{"compound": "Cu₁₂Ca", "space_group": "I4/mmm", "method": "r²SCAN", "number of electrons in occupied 3d states per Cu atom": 9.8, "centre of gravity of the occupied Cu 3d states with respect to the Fermi energy [eV]": -3.02}
{"compound": "PrAuPb", "space_group": "P63/mmc", "method": "r²SCAN", "number of electrons in occupied 5d states per Pr atom": 2.1, "centre of gravity of the occupied Pr 5d states with respect to the Fermi energy [eV]": -2.33, "number of electrons in occupied 5d states per Au atom": 9.6, "centre of gravity of the occupied Au 5d states with respect to the Fermi energy [eV]": -4.87, "number of electrons in occupied 6s states per Pb atom": 1.5, "centre of gravity of the occupied Pb 6s states with respect to the Fermi energy [eV]": -9.16}
{"compound": "Ga₃O₃N", "space_group": "R-3m", "method": "r²SCAN", "number of electrons in occupied 4s states per Ga atom": 0.6, "occupied Ga 4s band centre relative to the VBM [eV]": -6.16, "number of electrons in occupied 4p states per Ga atom": 0.8, "occupied Ga 4p band centre relative to the VBM [eV]": -3.97, "number of electrons in occupied 2p states per O atom": 4.9, "occupied O 2p band centre relative to the VBM [eV]": -3.40}
{"compound": "Fe15GaAl4", "space_group": "P4/mmm", "method": "r²SCAN", "number of electrons in occupied 3p states per Al atom": 2.6, "centre of gravity of the occupied Al 3p states with respect to the Fermi energy [eV]": -3.95}
{"compound": "Ga₆Cu₆La", "space_group": "Immm", "method": "r²SCAN", "number of electrons in occupied 4s states per Ga atom": 1.2, "centre of gravity of the occupied Ga 4s states with respect to the Fermi energy [eV]": -6.54, "number of electrons in occupied 4p states per Ga atom": 2.3, "centre of gravity of the occupied Ga 4p states with respect to the Fermi energy [eV]": -3.84}
{"compound": "Li2FeF6", "space_group": "P42/mnm", "method": "r²SCAN+U", "number of electrons in occupied 3d states per Fe atom": 5.4, "occupied Fe 3d band centre relative to the VBM [eV]": -5.74, "number of electrons in occupied 2p states per F atom": 5.6, "occupied F 2p band centre relative to the VBM [eV]": -2.49}
{"compound": "NiCo2IrSe8", "space_group": "P2/m", "method": "r²SCAN", "number of electrons in occupied 3d states per Ni atom": 8.6, "centre of gravity of the occupied Ni 3d states with respect to the Fermi energy [eV]": -2.75, "number of electrons in occupied 3d states per Co atom": 7.8, "centre of gravity of the occupied Co 3d states with respect to the Fermi energy [eV]": -1.90, "number of electrons in occupied 5d states per Ir atom": 7.7, "centre of gravity of the occupied Ir 5d states with respect to the Fermi energy [eV]": -3.59}
{"compound": "berlinite-type gallium(III) phosphate", "method": "r²SCAN", "number of electrons in occupied 2p states per O atom": 5.0, "occupied O 2p band centre relative to the VBM [eV]": -2.43}
{"compound": "Li₆Rb₅B₁₁O₂₂", "space_group": "C2", "method": "r²SCAN", "number of electrons in occupied 4p states per Rb atom": 6.0, "occupied Rb 4p band centre relative to the VBM [eV]": -9.15, "number of electrons in occupied 2p states per B atom": 1.1, "occupied B 2p band centre relative to the VBM [eV]": -4.89, "number of electrons in occupied 2p states per O atom": 5.0, "occupied O 2p band centre relative to the VBM [eV]": -2.79}
{"compound": "Sr2AlGe", "space_group": "Amm2", "method": "r²SCAN", "number of electrons in occupied 3p states per Al atom": 2.7, "centre of gravity of the occupied Al 3p states with respect to the Fermi energy [eV]": -1.58, "number of electrons in occupied 4s states per Ge atom": 1.5, "centre of gravity of the occupied Ge 4s states with respect to the Fermi energy [eV]": -8.07, "number of electrons in occupied 4p states per Ge atom": 3.8, "centre of gravity of the occupied Ge 4p states with respect to the Fermi energy [eV]": -1.79}
{"compound": "Gd₄CaON₄", "space_group": "I4/m", "method": "r²SCAN", "number of electrons in occupied 2p states per N atom": 4.2, "occupied N 2p band centre relative to the VBM [eV]": -1.94}
{"compound": "Sc₆SbAs₂Se₃", "space_group": "C2/m", "method": "r²SCAN", "number of electrons in occupied 3d states per Sc atom": 1.9, "centre of gravity of the occupied Sc 3d states with respect to the Fermi energy [eV]": -3.16, "number of electrons in occupied 5s states per Sb atom": 1.6, "centre of gravity of the occupied Sb 5s states with respect to the Fermi energy [eV]": -10.12, "number of electrons in occupied 5p states per Sb atom": 4.0, "centre of gravity of the occupied Sb 5p states with respect to the Fermi energy [eV]": -3.08}
{"compound": "TaNiIrPt", "space_group": "I-4m2", "method": "r²SCAN", "number of electrons in occupied 5d states per Pt atom": 8.8, "centre of gravity of the occupied Pt 5d states with respect to the Fermi energy [eV]": -4.25}
{"compound": "AuPdLaSi₂", "space_group": "I-4m2", "method": "r²SCAN", "number of electrons in occupied 5d states per Au atom": 9.5, "centre of gravity of the occupied Au 5d states with respect to the Fermi energy [eV]": -5.55, "number of electrons in occupied 3p states per Si atom": 3.0, "centre of gravity of the occupied Si 3p states with respect to the Fermi energy [eV]": -3.52}
{"compound": "Ga₅Rh₄Co", "space_group": "P4/mmm", "method": "r²SCAN", "number of electrons in occupied 3d states per Co atom": 7.9, "centre of gravity of the occupied Co 3d states with respect to the Fermi energy [eV]": -2.02, "number of electrons in occupied 4d states per Rh atom": 8.4, "centre of gravity of the occupied Rh 4d states with respect to the Fermi energy [eV]": -3.15, "number of electrons in occupied 4s states per Ga atom": 1.0, "centre of gravity of the occupied Ga 4s states with respect to the Fermi energy [eV]": -8.13}
{"compound": "Fr2BeSe2", "space_group": "C2/m", "method": "r²SCAN+rVV10", "number of electrons in occupied 4p states per Se atom": 4.9, "occupied Se 4p band centre relative to the VBM [eV]": -1.26}